{"compound": "BAs", "space_group": "P63/mmc", "system": "sheet, 3 layers", "method": "DFT-LDA", "E_vac − E_CBM [eV]": 5.01}
{"compound": "W3GeSi5", "space_group": "Fmm2, no. 42", "system": "neutral Ge-on-W antisite defect (next to 3 Ge and 7 Si), 27-atom cell", "method": "GGA-PBE", "density of states within about 0.4 eV of the Fermi energy [states/eV per atom]": 0.237}